zinc-blende BP (space group F4̄3m), electron transport by PBEsol on HSE06 bands (remark: The power factor isn't converged with the carriers' mesh of wavevectors) -> drift mobility at 300 K 2000 cm²/(V s), weighted mobility at 300 K 3000 cm²/(V s), diffusion coefficient at 300 K 52 cm²/s, momentum relaxation time at 300 K 360 fs, acoustic branches share of resistance to nearest 5 percent 85, conductivity mass at 300 K 0.32 m_e
chalcopyrite MgGeP₂, electron transport by PBEsol on HSE06 bands + SOC -> drift mobility at 300 K 480 cm²/(V s), weighted mobility at 300 K 110 cm²/(V s), diffusion coefficient at 300 K 12 cm²/s, momentum relaxation time at 300 K 100 fs, acoustic branches share of resistance to nearest 5 percent 15, conductivity mass at 300 K 0.38 m_e
trigonal YOF, electron transport by PBEsol on HSE06 bands (remark: Along at least one direction, the mobility isn't converged; The power factor isn't converged with the carriers' mesh of wavevectors) -> drift mobility at 300 K (a) 14 cm²/(V s), drift mobility at 300 K (c) 0.058 cm²/(V s)
cristobalite-like GeSe₂ (space group I4̄2d), electron transport by PBEsol on HSE06 bands + SOC -> drift mobility at 300 K (a) 31 cm²/(V s), drift mobility at 300 K (c) 41 cm²/(V s)
Ga₇AlP₈ (space group F4̄3m), electron transport by PBEsol on HSE06 bands + SOC -> drift mobility at 300 K 300 cm²/(V s), weighted mobility at 300 K 490 cm²/(V s), diffusion coefficient at 300 K 7.8 cm²/s, momentum relaxation time at 300 K 66 fs, acoustic branches share of resistance to nearest 5 percent 20, conductivity mass at 300 K 0.39 m_e
orthorhombic GeS (space group Pnma), electron transport by PBEsol on HSE06 bands + SOC -> drift mobility at 300 K (a) 38 cm²/(V s), drift mobility at 300 K (b) 46 cm²/(V s), drift mobility at 300 K (c) 58 cm²/(V s)
α-SnSe (space group Pnma), electrons by PBEsol on HSE06 bands + SOC -> drift mobility at 300 K 360 cm²/(V s), weighted mobility at 300 K 88 cm²/(V s), diffusion coefficient at 300 K 9.3 cm²/s, momentum relaxation time at 300 K 45 fs, acoustic branches share of resistance to nearest 5 percent 5, conductivity mass at 300 K 0.22 m_e
SO₃ (space group P2₁/c), electron transport by PBEsol on HSE06 bands (remark: The power factor isn't converged with the carriers' mesh of wavevectors) -> drift mobility at 300 K 45 cm²/(V s), weighted mobility at 300 K 30 cm²/(V s), diffusion coefficient at 300 K 1.2 cm²/s, momentum relaxation time at 300 K 20 fs, acoustic branches share of resistance to nearest 5 percent 0.00, conductivity mass at 300 K 0.78 m_e
wurtzite MgSe (space group P63mc), electrons by PBEsol on HSE06 bands -> drift mobility at 300 K (a) 310 cm²/(V s), drift mobility at 300 K (c) 280 cm²/(V s)
spinel Mg₂GeO₄, electron transport by PBEsol on HSE06 bands -> drift mobility at 300 K 290 cm²/(V s), weighted mobility at 300 K 59 cm²/(V s), diffusion coefficient at 300 K 7.5 cm²/s, momentum relaxation time at 300 K 58 fs, acoustic branches share of resistance to nearest 5 percent 0.00, conductivity mass at 300 K 0.36 m_e
Ca₂SnO₄ (space group Pbam), electron transport by PBEsol on HSE06 bands -> drift mobility at 300 K (a) 130 cm²/(V s), drift mobility at 300 K (b) 100 cm²/(V s), drift mobility at 300 K (c) 170 cm²/(V s)
LiNbO₂ (space group P6₃/mmc), electron transport by PBEsol on HSE06 bands + SOC -> drift mobility at 300 K (a) 13 cm²/(V s), drift mobility at 300 K (c) 1.8 cm²/(V s)
Ga₄AsP₃ (space group P4̄3m), hole-type charge carriers by PBEsol on HSE06 bands + SOC -> drift mobility at 300 K 330 cm²/(V s), weighted mobility at 300 K 220 cm²/(V s), diffusion coefficient at 300 K 8.5 cm²/s, momentum relaxation time at 300 K 88 fs, acoustic branches share of resistance to nearest 5 percent 25, conductivity mass at 300 K 0.47 m_e
rock-salt CaO (space group Fm-3m), electrons by PBEsol on HSE06 bands -> drift mobility at 300 K 91 cm²/(V s), weighted mobility at 300 K 130 cm²/(V s), diffusion coefficient at 300 K 2.4 cm²/s, momentum relaxation time at 300 K 29 fs, acoustic branches share of resistance to nearest 5 percent 0.00, conductivity mass at 300 K 0.56 m_e
CdAs₂ (space group I4₁22), hole-type charge carriers by PBEsol on HSE06 bands + SOC (remark: Along at least one direction, the mobility isn't converged; The power factor isn't converged with the carriers' mesh of wavevectors) -> drift mobility at 300 K 150 cm²/(V s), weighted mobility at 300 K 56 cm²/(V s), diffusion coefficient at 300 K 3.9 cm²/s, momentum relaxation time at 300 K 47 fs, conductivity mass at 300 K 0.56 m_e, density of states mass of all valleys at 300 K 0.52 m_e
hexagonal Li₂O₂, electron transport by PBEsol on HSE06 bands -> drift mobility at 300 K 26 cm²/(V s), weighted mobility at 300 K 40 cm²/(V s), diffusion coefficient at 300 K 0.67 cm²/s, momentum relaxation time at 300 K 13 fs, acoustic branches share of resistance to nearest 5 percent 5, conductivity mass at 300 K 0.89 m_e
cubic BAs (space group F4̄3m), electron transport by PBEsol on HSE06 bands + SOC (remark: The power factor isn't converged with the carriers' mesh of wavevectors) -> drift mobility at 300 K 1900 cm²/(V s), weighted mobility at 300 K 2400 cm²/(V s), diffusion coefficient at 300 K 49 cm²/s, momentum relaxation time at 300 K 310 fs, acoustic branches share of resistance to nearest 5 percent 70, conductivity mass at 300 K 0.29 m_e
wurtzite ZnTe, electron transport by PBEsol on HSE06 bands + SOC -> drift mobility at 300 K (a) 1300 cm²/(V s), drift mobility at 300 K (c) 1400 cm²/(V s)
CuAu-ordered GaAlAs₂, hole-type charge carriers by PBEsol on HSE06 bands + SOC -> drift mobility at 300 K 260 cm²/(V s), weighted mobility at 300 K 120 cm²/(V s), diffusion coefficient at 300 K 6.7 cm²/s, momentum relaxation time at 300 K 76 fs, acoustic branches share of resistance to nearest 5 percent 20, conductivity mass at 300 K 0.51 m_e
ZrMo₂O₈ (space group C2/m), hole-type charge carriers by PBEsol on HSE06 bands (remark: The mobility isn't shown to be converged with the carriers' mesh of wavevectors; At their thermal speed the carriers would travel less than 0.5 nm between collisions, so transport in bands, which the calculation assumes, doesn't hold) -> drift mobility at 300 K 3.7 cm²/(V s), weighted mobility at 300 K 29 cm²/(V s), diffusion coefficient at 300 K 0.096 cm²/s, momentum relaxation time at 300 K 5.8 fs, conductivity mass at 300 K 2.8 m_e, density of states mass of all valleys at 300 K 4.0 m_e
CdZnTe₂ (space group P4̄m2), hole-type charge carriers by PBEsol on HSE06 bands + SOC -> drift mobility at 300 K 160 cm²/(V s), weighted mobility at 300 K 38 cm²/(V s), diffusion coefficient at 300 K 4.1 cm²/s, momentum relaxation time at 300 K 45 fs, acoustic branches share of resistance to nearest 5 percent 5, conductivity mass at 300 K 0.49 m_e
CuAu-ordered Ga2AsP (space group P-4m2), electrons by PBEsol on HSE06 bands -> drift mobility at 300 K 490 cm²/(V s), weighted mobility at 300 K 110 cm²/(V s), diffusion coefficient at 300 K 13 cm²/s, momentum relaxation time at 300 K 100 fs, acoustic branches share of resistance to nearest 5 percent 20, conductivity mass at 300 K 0.36 m_e
chalcopyrite CdSiAs₂ (space group I4̄2d), electron transport by PBEsol on HSE06 bands -> drift mobility at 300 K (a) 4100 cm²/(V s), drift mobility at 300 K (c) 5000 cm²/(V s)
ZnO (space group F4̄3m), hole-type charge carriers by PBEsol on HSE06 bands + SOC -> drift mobility at 300 K 22 cm²/(V s), weighted mobility at 300 K 99 cm²/(V s), diffusion coefficient at 300 K 0.57 cm²/s, momentum relaxation time at 300 K 21 fs, acoustic branches share of resistance to nearest 5 percent 25, conductivity mass at 300 K 1.7 m_e